Computed values

Crystal & System & Method & Remark & Result \\
\hline
wurtzite aluminium nitride & Pt incorporated on the Al sublattice (Pt$_{Al}$), charge 0, spin 3/2, about C3v symmetry, nucleus: N with 4 Al at 1.89 to 1.91 Å, 3.11 Å from the atom with the most spin & HSE06 & - & ¹⁴N isotropic hyperfine coupling constant 2.00 MHz; axial part b of the ¹⁴N hyperfine interaction (A∥ = a$_{iso}$ + 2b) 0.49 MHz; e²Qq/h (¹⁴N) 0.06 MHz; atomic spin population (Voronoi partitioning) 0.030 electrons; s-orbital spin population in the atom's PAW sphere 0.002 electrons; PAW-sphere p spin population of the atom 0.018 electrons \\
zinc-blende boron nitride & Mn incorporated on the B sublattice (Mn$_{B}$), charge +2, spin 1, about Td symmetry, nucleus: N with 3 B at 1.58 Å and 1 Mn at 1.73 Å, 1.73 Å from the atom with the most spin, mean of 4 alike & r2SCAN on HSE06 geometries & in a test radical the isotropic part was over 25% off the all-electron value & ¹⁴N isotropic hyperfine coupling constant -2.58 MHz; axial part b of the ¹⁴N hyperfine interaction (A∥ = a$_{iso}$ + 2b) -1.67 MHz \\